{"compound": "P0.9Mg0.1O2.35/gallium nitride stack", "method": "dielectric-dependent PBE0", "remark": "a learned potential made the glass", "computed band gap of the dielectric [eV]": 9.075}
{"compound": "Hf5Ge3 deposited on aluminum nitride (0001)", "method": "DFT (r2SCAN)", "interface energy [J m-2]": 2.17}